Calculated properties

Formula  Space group  System  Theory  Density of states within about 0.2 eV of the Fermi energy [states/eV per atom]
InSbPAs  Pmm2  constrained to the InGaPAs lattice  PBE+SOC  0.483